First-principles data

At the RPA@r²SCAN level, SnPbTi$_{2}$O$_{6}$ (tin lead titanium oxide) (I4mm) shows an energy of mixing from PbTiO3 and SnTiO3 in the P4mm structure of -6.257 meV/atom.